HSE06 run on Ta2MoSi2C5 (P3m1), P3m1 order with 36% unlike pairs (remark: doubtful: it includes the strain energy of another functional's geometry) finished: total energy minus that of the P3m1 configuration in which 43% of pairs are unlike = -41.34 meV/atom